formula, case, functional, remark, result
gaseous Mo(NH3), name: amminemolybdenum, ωB97M-V//ωB97X-D3(BJ), -, contribution of molybdenum 5s atomic orbitals to the molecular orbital holding the excess electron in the dissociated anion 94 %; fraction of the fragmented anion's excess-electron orbital lying outside the occupied free-atom shells 4 %; square root of the mean-square radius of the fragmented anion's excess-electron orbital 2.8 Å
the reaction acac* + H2O2* → Hacac* + OOH* on Pt(111), "Hacac: acetylacetone (enol), acac: acetylacetonate", rev-vdW-DF2, this method missed its lab check; a lower minimum lies just before the saddle; the top lies below the separated reactants or products, activation energy relative to the separately adsorbed reactants -0.18 eV
argutite (germanium dioxide), "Fe substituting for Ge, total spin moment of 3 μB in the +1 charge state and 2 μB in the 0 charge state", HISS + one-dimensional multiphonon theory with HSE06 coupling, "other routes probably dominate; such values missed their lab check badly, and real capture can be far faster", "direct NMP hole capture cross section, 300 K, charge state 0 3.2e-22 cm²"
gaseous Si3H8, name: trisilane, binary-encounter-Bethe (BEB) theory on G0W0 levels//ωB97X-D3(BJ), not checked against measurements, electron-impact TICS at 100 eV 12.6 Å²; electron-impact TICS at 200 eV 9.15 Å²; electron-impact TICS at 500 eV 5.01 Å²; electron-impact TICS at 1000 eV 2.95 Å²
ZB gallium arsenide, "antisite As on the Ga sublattice next to Te substituting for As, charge state +1", r2SCAN, -, average partial charge from Bader analysis of 3 arsenic atoms 5.0 Å away from the defect center -0.66 e
O2/Ge(111)-(2×2) adatom/rest-atom reconstruction (bare), "coverage 0.60 per nm², reacted: 2 of its O on 1 Ge, inserted into a surface bond, and in the surface 1 Ge-Ge bond opened", ωB97M-V//r²SCAN+rVV10, the same calculation in r2SCAN+rVV10 missed its lab check; other products may be lower, reactive adsorption energy from the gas (negative if exothermic) -2.36 eV
rutile titanium dioxide, "Ag substituting for Ti, charge -2, spin 1/2, about C2h symmetry, nucleus: Ti with 6 O at 1.87 to 2.05 Å, 3.49 Å from the atom with the most spin, mean of 2 alike", HSE06, not checked against measurements, ⁴⁷Ti quadrupolar coupling constant -14.7 MHz; EFG asymmetry parameter η 0.82
am-Al2O3 with a surface OH concentration of 7.2 per nm², "C atom (in C2H5Zn; bonded to 3 H and C) of the adsorbed product of the step O-H* + ZnEt2 → O-ZnEt* + C2H6, surface concentration Γ = 0.90 nm⁻²", PBEsol ΔSCF on r²SCAN+rVV10 geometries, "its lab check passed, but had no case like this; one small patch, and a learned potential made the glass; the surface is metastable, as it has a lower form; the product may have lower forms", BE(C 1s) relative to E_vac of the surface prior to adsorption (single-line experimental calibration) 290.04 eV
amorphous oxide of In and Zn in the atomic ratio 1:5, "O atom (bonded to 2 In and 1 Zn at 1.94 to 2.25 Å), undefected host, quenched structure no. 6", r²SCAN with semicore states, such values missed their lab check; a learned potential made the glass, C_Q (e²qQ/h) of ¹⁷O -2.54 MHz
H* on Si-terminated Mo3Si(110) with C preadsorbed at a coverage of 11.1 nm⁻², slab area 1.35 × 10⁻¹⁴ cm² per cell, rev-vdW-DF2, the surface itself rearranges; the layer rearranges into a lower form than its reference; may include a further rebuilding of the surface, shortest H–Si bond length between adsorbate and surface 1.50 Å
ligand-exchange pathway from SnH3(CH3) + SiH4 to SnH4 + SiH3CH3 in the gas phase, -, transition-state theory with Eckart tunneling on PBE0-D3(BJ)//ωB97X-D3(BJ), not checked against measurements, log10 of the bimolecular rate constant in cm³/(molecule·s) at 100 °C (high-pressure limit) -49.4; log10 of the bimolecular rate constant in cm³/(molecule·s) at 200 °C (high-pressure limit) -41.6; log10 of the bimolecular rate constant in cm³/(molecule·s) at 300 °C (high-pressure limit) -36.6; log10 of the bimolecular rate constant in cm³/(molecule·s) at 400 °C (high-pressure limit) -33.0
amorphous InGaZnO_x (In/Ga/Zn molar ratio 1/3/6), "O atom (bonded to 2 Ga and 1 Zn; 3.09 Å from the defect) at an O vacancy holding one H (charge -1; as H on metal; the missing O was bonded to 2 Ga and 1 Zn; nearest metals Ga at 1.7 Å, Zn at 1.9 Å, Ga at 2.5 Å, Zn at 3.2 Å and Ga at 3.3 Å)", r2SCAN, "not checked against measurements; a learned potential made the glass; it may ionize in a larger cell; metals trap two of the electrons, and in HSE06 such forms are almost never as stable as charge +1; without the cell's charged background, about 0.2 eV higher per unit of positive charge; with the core hole its sign may differ", initial-state O 1s core-level shift (CLS) from the mean O binding energy in the defect-free film -0.39 eV; initial-state O 1s core-level binding energy shift relative to the same atom in the defect-free structure -0.32 eV
"Bi_6 on Mo(110)-(2×1)-O (0.5 ML, threefold hollow sites)", "most stable structure located, not reacted with the substrate", r²SCAN+rVV10, "this method missed its lab check; a larger cell may hold a lower, longer shape; rests on an intact structure that is metastable against reacting with the surface; the flat form isn't level", "adatom detachment energy (one atom, final state an isolated adatom) 0.02 eV"
am-Ta2O5 with a surface OH concentration of 4.7 per nm², "C atom (bonded to 2 H, O and C) of intact adsorbed EtOH, surface concentration Γ = 0.79 nm⁻²", HSE06 ΔSCF on r²SCAN+rVV10 geometries, "its lab check passed, but had no case like this; one small patch, and a learned potential made the glass; the surface is metastable, as it has a lower form", BE(C 1s) relative to E_vac of the surface prior to adsorption (single-line experimental calibration) 291.47 eV
non-crystalline CaMgSi2O6, "reaction Ca-O + HF → Ca-F + H-O of one molecule with one Ca-O bond, one representative 2.36 Å Ca–O bond, attacked Ca bonded to 6 O, leaving O bonded to 1 Si, 1 Mg and 1 Ca at 104° and 129° to the bond", r²SCAN on r²SCAN+rVV10 geometries, the same calculation in r2SCAN+rVV10 missed its lab check on reaction energies; a learned potential made the glass; other bonds change too; the search is unsure in glasses with a metal; the attacked bond doesn't fully break, overall reaction energy from the free gas molecule and guest-free glass to the product (negative if downhill) -0.07 eV
rock-salt magnesium oxide, "Ti substituting for Mg next to a Mg vacancy, charge -2, spin 1, about C2v symmetry, nucleus: O with 5 Mg at 2.07 to 2.13 Å and 1 Ti at 2.21 Å, 2.21 Å from the atom with the most spin, mean of 2 alike", DD-PBE0 on HSE06 geometries, -, isotropic hyperfine interaction with the oxygen-17 nucleus 1.10 MHz; ¹⁷O dipolar hyperfine coupling T (A∥ = a_iso + 2T) -1.47 MHz; quadrupolar coupling constant χ of oxygen-17 -0.32 MHz; net spin within the atom's Voronoi cell 0.028 electrons